Computed values

| Compound | Space group | Case | Method | Remark | Result |
|---|---|---|---|---|---|
| cubic RuSe2 | - | calculated at 600 K | DFT-r2SCAN | - | phononic part of the thermal conductivity 11 W/m-K; isotopically pure lattice thermal conductivity 12 W/m-K; lattice thermal conductivity at a crystallite size of 100 nm 8.5 W/m-K; lattice component of thermal diffusivity 4.9 mm²/s; constant-volume volumetric heat capacity ρc_v 2.29 MJ/(m³ K); Cv-weighted anharmonic phonon linewidth as % of frequency 0.44 |
| TiOBr | Pmmn | calculated at 600 K | r²SCAN+U+rVV10 | - | phononic part of the thermal conductivity 4.2 W/m-K; isotopically pure lattice thermal conductivity 4.2 W/m-K; lattice thermal conductivity at a crystallite size of 100 nm 3.5 W/m-K; lattice component of thermal diffusivity 2.0 mm²/s; constant-volume volumetric heat capacity ρc_v 2.10 MJ/(m³ K); Cv-weighted anharmonic phonon linewidth as % of frequency 4.8 |
| NaLiNb2Se4 | P-3m1 | at 300 K | DFT-r2SCAN | - | phononic part of the thermal conductivity 8.3 W/m-K; isotopically pure lattice thermal conductivity 8.6 W/m-K; lattice thermal conductivity at a crystallite size of 100 nm 5.7 W/m-K; lattice component of thermal diffusivity 4.2 mm²/s; constant-volume volumetric heat capacity ρc_v 1.98 MJ/(m³ K); Cv-weighted anharmonic phonon linewidth as % of frequency 1.4 |
| RbHoSe2 | R-3m | calculated at 600 K | r²SCAN+rVV10 | - | phononic part of the thermal conductivity 1.6 W/m-K; isotopically pure lattice thermal conductivity 1.6 W/m-K; lattice thermal conductivity at a crystallite size of 100 nm 1.4 W/m-K; lattice component of thermal diffusivity 1.2 mm²/s; constant-volume volumetric heat capacity ρc_v 1.39 MJ/(m³ K); Cv-weighted anharmonic phonon linewidth as % of frequency 2.8 |
| TiSnO4 | Cm | calculated at 300 K | DFT-r2SCAN | - | κph ∥ a 8.3 W/m-K; lattice thermal conductivity along [010] 10 W/m-K; κL along c 7.3 W/m-K |
| SrCaCo(PO4)2 | P-1 | calculated at 300 K | r²SCAN+U | - | κph ∥ a 1.9 W/m-K; lattice thermal conductivity along [010] 2.1 W/m-K; κL along c 1.9 W/m-K |
| PtSi3As2 | P1 | calculated at 600 K | DFT-r2SCAN | - | phononic part of the thermal conductivity 11 W/m-K; isotopically pure lattice thermal conductivity 11 W/m-K; lattice thermal conductivity at a crystallite size of 100 nm 5.4 W/m-K; lattice component of thermal diffusivity 5.2 mm²/s; constant-volume volumetric heat capacity ρc_v 2.14 MJ/(m³ K); Cv-weighted anharmonic phonon linewidth as % of frequency 0.75 |
| Ba2SnS4 | P21/c | calculated at 300 K | r²SCAN+rVV10 | - | κph ∥ a 0.55 W/m-K; lattice thermal conductivity along [010] 0.54 W/m-K; κL along c 0.60 W/m-K |
| Ba4Mn3O10 | Cmce | at 300 K | r²SCAN+U | - | κph ∥ a 4.0 W/m-K; lattice thermal conductivity along [010] 2.2 W/m-K; κL along c 2.9 W/m-K |
| BaNiF5 | P212121 | calculated at 300 K | r²SCAN+U | - | phononic part of the thermal conductivity 1.6 W/m-K; isotopically pure lattice thermal conductivity 1.6 W/m-K; lattice thermal conductivity at a crystallite size of 100 nm 1.3 W/m-K; lattice component of thermal diffusivity 0.60 mm²/s; constant-volume volumetric heat capacity ρc_v 2.59 MJ/(m³ K); Cv-weighted anharmonic phonon linewidth as % of frequency 2.9 |
| MnTeSe4 | C2/m | calculated at 600 K | r²SCAN+rVV10 | metallic, and in good metals electrons carry most of the heat; the lattice part leaves out scattering by electrons, so may be too high | κph ∥ a 1.1 W/m-K; lattice thermal conductivity along [010] 3.8 W/m-K; κL along c 3.2 W/m-K |
| Y4Zr3O12 | P-1 | calculated at 300 K | DFT-r2SCAN | - | κph ∥ a 6.4 W/m-K; lattice thermal conductivity along [010] 7.2 W/m-K; κL along c 5.4 W/m-K |